Calculated properties

* scheelite VScO$_4$, interstitial hydrogen: the study of a defect in HSE06 (with r2SCAN's lattice and size correction) HSE06 trap depth of the deepest defect level, relative to the nearest band edge 1.71 eV, depth of the hydrogen interstitial donor level below the conduction band edge, from HSE06 1.71 eV, formation energy of interstitial H⁺ at the valence band maximum (HSE06, relative to H$_2$ gas) -1.92 eV
* IrFe$_3$Hf$_2$(10-10) slab in P6$_3$/mmc, No. 194: r2SCAN meta-GGA r2SCAN-calculated energy of nondissociative adsorption of H$_2$O -1.04 eV
* V$_2$Ca$_2$O$_7$ in P-1, No. 2: r2SCAN, of the electrons alone, at long wavelengths Δn 0.192, real part of the refractive index 1.943
* TaAcO$_4$ in Cmc2$_1$, No. 36: HSE06 hybrid DFT calculated band gap 4.81 eV